Cu4Lu3Ge4 [No. 71] (r2SCAN-relaxed structure, a < b < c) was studied in LAK + Boltzmann transport with a constant relaxation time (remark: the same calculation in r2SCAN missed its lab check on Hall coefficients for a constant mean free path; a component's sign depends on the scattering that is assumed; so anisotropic that a polycrystal's value can lie far from the mean), where its ordinary low-field Hall coefficient RH for B ∥ a at 295 K (negative for electrons) equals 6.25 ×10⁻¹⁰ m³/C, its low-field Hall coefficient R0 for H ∥ b at T = 295 K equals -0.083 ×10⁻¹⁰ m³/C, its low-field ordinary Hall coefficient RH at 295 K for B ∥ c equals 9.46 ×10⁻¹⁰ m³/C and its low-field ordinary Hall constant at 295 K, averaged over field directions (positive if hole-like) equals 5.21 ×10⁻¹⁰ m³/C.
A Zn atom (bonded to 4 O; 3.31 Å from the defect) at an O vacancy holding one H (charge -1; as H on metal; the missing O was bonded to 1 Ga and 2 Zn; nearest metals Zn at 1.6 Å, Zn at 1.7 Å, Zn at 2.1 Å, Zn at 2.2 Å and Zn at 3.3 Å) in amorphous 1:1:4 indium-gallium-zinc oxide was studied in HSE06 on r²SCAN geometries (remark: such values missed their lab check; a learned potential made the glass; it may ionize in a larger cell; metals trap two of the electrons, and in HSE06 such forms are almost never as stable as charge +1; includes a lasting rearrangement of the glass), where its ⁶⁷Zn quadrupole coupling C_Q (eQV_zz/h) equals 21.2 MHz.
layered hexagonal Al0.75Sc0.25N doped with 16.7 cat% Y, held flat (epitaxially strained to the (0001) plane of the wurtzite phase at 0% biaxial strain, single Al28Sc12Y8N48 SQS) was studied in PBEsol (remark: not checked against measurements), where its unit-cell edge length a equals 3.358 Å and its cell parameter c equals 4.607 Å.
Within r²SCAN+rVV10, the band of the O-H stretch of hydrogen-bonded OH bonded to Si (the lower in wavenumber of 2 such; one mode per cell) at the reacting site after the step O-SiH2I* + H2O → O-SiH2(OH)* + HI (earlier: SiH2I2 binds at O-H and loses I as HI) on α-cristobalite SiO2(101) with 4.9 single silanols per nm² (1.6 nm² cell) (remark: not checked against measurements; the product may have lower forms) is found to have an infrared intensity I⊥ (per cell, field perpendicular to the surface plane) of 160 km/mol.
Vanadium incorporated on the boron sublattice in h-boron nitride was studied in HSE06 (remark: less sure for a partly filled d or f shell; a charge may not be stable; the host's gap may be too narrow; this method missed its lab check), where its transition level ε(+/2+) measured from the VBM equals 0.23 eV and its transition level ε(+/2+) measured down from the CBM equals 5.28 eV.
Within HSE06//r²SCAN+rVV10, the reaction 1/2 H2(g) → H(surface) on pristine a-InGaZnO4 after adsorption of 3.4 H/nm² (cell area 1.16 nm²) (remark: not checked against measurements; a rebuilt layer, which a real surface needn't reach; one patch of a glass that a learned potential made) is found to have an avg. reaction energy, zero to current coverage of -0.83 eV.
Within B3LYP-D4/C-PCM with no outer waters, [TiO(H2PO4)(H2O)4]⁺(aq) (distorted octahedral, singlet, ligand bound by 1 phosphoryl O, protonated at phosphoryl O ×2; ligand, in any protonation state: phosphate) is found to have a bond length from Ti to the ligand's phosphoryl O of 1.949 Å, a Ti–O_oxo distance of 1.619 Å, a d_min(Ti–OH2) of 2.075 Å and a maximum Ti–O distance to coordinated water of 2.630 Å.
An In atom (bonded to 6 O; 2.83 Å from the defect) at interstitial H (charge +1; as a hydroxyl; nearest metals In at 2.4 Å, In at 2.8 Å, Zn at 2.8 Å, In at 2.8 Å and In at 2.9 Å) in amorphous In-Ga-Zn oxide (In:Ga:Zn = 3:1:1) was studied in r2SCAN (remark: not checked against measurements; a learned potential made the glass; without the cell's charged background, about 0.2 eV higher per unit of positive charge; with the core hole its sign may differ), where its initial-state indium 1s core-electron binding energy minus its mean value in the film without defects equals -0.48 eV and its initial-state contribution to the In 1s binding energy shift, referenced to the same atom with no defect present equals 0.05 eV.
Within r2SCAN, t-ZrO2:Ca (P42/nmc) with 3.12% Ca on the cation sublattice and 1.56% charge-compensating V_O on the O sublattice (on a (111) polar-phase template at 0% epitaxial strain, in its own energetically favored orientation, one Zr31CaO63 quasirandom configuration) (remark: not checked against measurements) is found to have a calculated band gap (counting any defect levels) of 4.41 eV.
Within transition-state theory on RPBE//r²SCAN+rVV10, the ligand transfer F* + Si(CH3)4 → CH3* + SiF(CH3)3, which hands CH3 to a top La atom (originally bonded to 9 F) on (0001) facet of LaF3 (cell area 1.33 nm²) (remark: r2SCAN+rVV10 missed its lab check on barriers) is found to have a log10 of the pseudo-first-order rate constant in s⁻¹ per free site, from the gas at 1 Torr and 150 °C of -35.5, a log10 of the pseudo-first-order rate constant in s⁻¹ per free site, from the gas at 1 Torr and 250 °C of -28.6 and a log10 of the pseudo-first-order rate constant in s⁻¹ per free site, from the gas at 1 Torr and 350 °C of -23.8.
Within scalar-relativistic r²SCAN, a free pair of neutral tellurium and barium atoms (state: lowest found, energy reference: free atoms) (remark: not checked against measurements) is found to have an interaction energy at a separation of 0.8 Å of 797.3 eV, an interaction energy at a separation of 0.9 Å of 513.4 eV, an interaction energy at a separation of 1 Å of 336.5 eV, an interaction energy at a separation of 1.1 Å of 227.1 eV, an interaction energy at a separation of 1.2 Å of 157.5 eV and an interaction energy at a separation of 1.3 Å of 111.0 eV.
Within ωB97X-D3(BJ), gaseous SiCpH3 (name: (cyclopentadienyl)silane) is found to have a shortest central atom–ligand distance d(Si–C) of 1.895 Å, a longest Si–C distance from the central atom to a ligand of 3.498 Å, a centre-to-ligand Si–H distance of 1.488 Å, a minimum cyclopentadienyl–silicon–hydrogen angle of 83 degrees, a greatest angle between the Si–Cp and Si–H vectors of 121 degrees and a narrowest H–Si–H angle of 108 degrees.